DFT results

compound  symmetry  case  theory  remark  ¹⁷O principal hyperfine coupling constant (smallest in magnitude) [MHz]  oxygen-17 hyperfine interaction tensor eigenvalue with the middle absolute value [MHz]  largest-magnitude principal value of the ¹⁷O hyperfine tensor [MHz]  core-polarisation term of the isotropic ¹⁷O HFCC [MHz]
alpha-quartz silicon(IV) oxide  P3$_{2}$21, no. 154  N–As defect pair (NO–AsSi), charge +1, spin 1/2, about C1 symmetry, nucleus: O with 1 Si at 1.67 Å and 1 As at 1.68 Å, 2.75 Å from the atom with the most spin  HSE06  -  -4.47  -4.82  -19.6  3.52
monoclinic hafnium(IV) oxide  P2$_{1}$/c, no. 14  interstitial W (W$_{\mathrm{i}}$), charge +3, spin 1/2, about C1 symmetry, nucleus: O with 1 W at 2.05 Å and 3 Hf at 2.17 to 2.19 Å, 2.05 Å from the atom with the most spin  HSE06  -  3.94  8.44  -16.8  3.75
sapphire (aluminum(III) oxide)  -  C atom occupying an O lattice site (CO), charge 0, spin 1, about C2 symmetry, nucleus: O with 4 Al at 1.86 to 1.98 Å, 2.74 Å from the atom with the most spin, mean of 2 alike  HSE06  -  -8.78  -8.91  -18.4  2.23
wurtzite ZnO  P63mc  vacancy of O, charge +1, spin 1/2, about C3v symmetry, nucleus: O with 4 Zn at 1.97 Å, 4.9 Å from the atom with the most spin, mean of 6 alike  HSE06  this charge is never the stable one  -1.03  -1.10  -1.73  0.16